Within DFT (PBEsol), Ga4Al3P3Sb4 (space group R3m, No. 160) (under +6.75% shear between [0001] and [1-100]) (remark: without LO-TO splitting) is found to have an ω_max(Γ) of 421 cm⁻¹. Al2C (space group P-3m1, No. 164) was studied in hybrid DFT (HSE06), where its average volume per atom equals 12 Å3/atom.